## Tl2MnCl2Br4(101) (I4/mmm), 5.7 Å thick film
r²SCAN+rVV10 results
remark: doubtful: it includes the strain energy of another functional's geometry
specific surface energy: 0.2 J/m^2

## Hf2Zr2C3(001) (P-1), 16.8 Å thick film
r²SCAN+SOC results
remark: doubtful: it includes the strain energy of another functional's geometry
specific surface energy: 2.2 J/m^2

## InSnI3 (C2/m), (110) surface, 8.6 Å film
r²SCAN+SOC results
remark: doubtful: it includes the strain energy of another functional's geometry
specific surface energy: 0.1 J/m^2

## FeIn2Se4 (iron indium selenide) (I-42m), (101) surface plane, 5.1 Å thick film
r²SCAN results
specific surface energy: 0.4 J/m^2

## KCuO2 (potassium cuprate(III)) (Cmcm), (100) surface plane, 11.2 Å thick film
r²SCAN results
specific surface energy: 0.3 J/m^2

## CaZn3Ge2(100) (C2/m), 14.4 Å thick film
HSE12s results
remark: doubtful: it includes the strain energy of another functional's geometry
specific surface energy: 0.9 J/m^2

## ThCr2Si2-type BaRu2As2(101), 7.8 Å thick film
PET-OMat-S (machine-learned potential) results
specific surface energy: 1.1 J/m^2

## MgZn2Te3 (I-4m2), (100) surface, 8.7 Å film
r²SCAN+D4 results
specific surface energy: 0.4 J/m^2

## TiNb2Ga2(101) (P4/mbm), 12.4 Å thick film
r²SCAN results
specific surface energy: 2.4 J/m^2

## ZrNi2Al5(100) (I4/mmm), 8.0 Å thick film
SG4 results
remark: doubtful: it includes the strain energy of another functional's geometry
specific surface energy: 2.0 J/m^2

## Nb2Ni (I4/mcm), (101) surface, 11.4 Å film
r²SCAN results
specific surface energy: 2.6 J/m^2

## Ca4AgCuN2(010) (Amm2), 5.3 Å thick film
HISS results
remark: doubtful: it includes the strain energy of another functional's geometry
specific surface energy: 1.2 J/m^2

## Cs2LiIrBr6(11-20) (P-3m1), 14.9 Å thick film
rSCAN results
remark: doubtful: it includes the strain energy of another functional's geometry
specific surface energy: 0.2 J/m^2

## Sc2IrO6 (P42/mnm), (001) surface, 9.3 Å film
MACE-MPA-0 (machine-learned potential) results
specific surface energy: 1.3 J/m^2

## HfZrSn2S8 (I-4m2), (100) surface, 8.3 Å film
LDA results
remark: doubtful: it includes the strain energy of another functional's geometry
specific surface energy: 0.5 J/m^2

## InGa2Al2Sb5 (Cm), (010) surface, 6.6 Å film
r²SCAN results
specific surface energy: 0.6 J/m^2

## CoCuSn4(101) (P4/mmm), 14.4 Å thick film
HSE results
remark: doubtful: it includes the strain energy of another functional's geometry
specific surface energy: 0.6 J/m^2

## NiAu4Cu5(101) (P4/mmm), 11.0 Å thick film
EAM (force field) results
specific surface energy: 1.5 J/m^2

## LaYBi(001) (I4/mmm), 8.9 Å thick film
GGA-PBEsol results
specific surface energy: 0.8 J/m^2

## V10Mo(001) (C2/m), 11.2 Å thick film
HSE results
remark: doubtful: it includes the strain energy of another functional's geometry
specific surface energy: 3.1 J/m^2

## VSn2 (P6422), (0001) surface, 7.3 Å film
HSE results
remark: doubtful: it includes the strain energy of another functional's geometry
specific surface energy: 0.4 J/m^2

## Mg4ZnGa(110) (P4/mmm), 11.5 Å thick film
vdW-DF-C09 results
remark: doubtful: it includes the strain energy of another functional's geometry
specific surface energy: 1.0 J/m^2

## IrCo7Ni2(100) (C2/m), 6.2 Å thick film
r²SCAN results
remark: doubtful: it includes the strain energy of another functional's geometry
specific surface energy: 2.5 J/m^2

## V4Ni2P3(010) (Amm2), 15.7 Å thick film
HISS results
remark: doubtful: it includes the strain energy of another functional's geometry
specific surface energy: 2.1 J/m^2

## Sr2LaAg6(10-10) (P6/mmm), 7.1 Å thick film
r²SCAN results
specific surface energy: 0.8 J/m^2

## BaMg2AuAg(100) (I4mm), 6.7 Å thick film
GGA-PBEsol results
specific surface energy: 0.7 J/m^2

## Cd5S4Se (I-4), (100) surface, 18.6 Å film
HSE results
specific surface energy: 0.7 J/m^2

## Sc5S2 (C2/c), (001) surface, 12.4 Å film
GGA-PBEsol results
specific surface energy: 1.4 J/m^2

## TiGeO4 (I-4m2), (100) surface, 7.4 Å film
rigid-ion Morse (force field) results
specific surface energy: 1.7 J/m^2

## Ir2Pt(0001) (P-3m1), 6.7 Å thick film
HSE results
remark: doubtful: it includes the strain energy of another functional's geometry
specific surface energy: 3.1 J/m^2

## Sr2PdGa10 (I4/mmm), (101) surface, 8.6 Å film
r²SCAN+rVV10 results
remark: doubtful: it includes the strain energy of another functional's geometry
specific surface energy: 1.1 J/m^2

## Ca2AuO2Br(11-20) (R-3m), 5.7 Å thick film
r²SCAN results
specific surface energy: 0.8 J/m^2